Calculated properties

Rh3Zn2Sb in P-3m1 / HSE06 (remark: without LO-TO splitting) / highest zone-center phonon: 206 cm-1
Ti2Rh in I4/mmm / PET-MAD-S 1.6 (machine-learned potential) (remark: without LO-TO splitting) / highest zone-center phonon: 333 cm-1
rhombohedral Zn2Ga3AlO8 in R-3m, +3% biaxial strain in (0001), no Poisson relaxation / r²SCAN (remark: without LO-TO splitting) / highest zone-center phonon: 671 cm-1
Na2PbOTe in P4/mmm / PBEsol (remark: without LO-TO splitting) / highest zone-center phonon: 308 cm-1
Sr4Zn in Pm-3m / r²SCAN (remark: without LO-TO splitting) / highest zone-center phonon: 147 cm-1
orthorhombic RuNO2F6 in Cmmm, pressure: 6 GPa / r²SCAN+D3(BJ) (remark: without LO-TO splitting) / highest zone-center phonon: 2464 cm-1
monoclinic LaAuS2 in C2/m / PBEsol (remark: without LO-TO splitting) / highest zone-center phonon: 378 cm-1
monoclinic Sn6Se2Te3S in C2 / r²SCAN (remark: without LO-TO splitting) / highest zone-center phonon: 191 cm-1
LiAgGa2Te4 in I-4, +2.4% uniaxial strain along [110] / HSE06 (remark: without LO-TO splitting) / highest zone-center phonon: 303 cm-1
trigonal InGeCrF6 in P3, +1.5% strain applied along the [11-20] axis / rVV10 (remark: without LO-TO splitting) / highest zone-center phonon: 533 cm-1
rhombohedral ZnSiAs2 in R3m, pressure: 3 GPa / PBEsol (remark: without LO-TO splitting) / highest zone-center phonon: 442 cm-1
trigonal ZrNb2Si2C5 in P3m1 / r²SCAN (remark: without LO-TO splitting) / highest zone-center phonon: 779 cm-1